## Ga2NP in P3m1, no. 156, biaxially strained by +2.4% in the (10-10) plane, cell otherwise fixed
r²SCAN results
Drude ħω_p (rms average over x, y and z): 1.540 eV
orientation-averaged ρλ product: 106.7 10⁻¹⁶ Ω m²
E_strain: 15.41 meV per atom
half-trace of the in-plane stress tensor (compression negative): 6.235 GPa

## Al2GaPAs2 in I-4m2, no. 119, +1.2% (001) biaxial strain
GFN1-xTB (tight binding) results
atomic volume: 22 Å³ per atom